Computed values

## rhombohedral ordered HgSe0.4Te0.6 (R3m, rhombohedral)
GGA-PBEsol results
bulk elastic modulus: 45 GPa

## tetragonal NbNi4 (I4/m, tetragonal)
PET-OMat-S (machine-learned potential) results
bulk elastic modulus: 200 GPa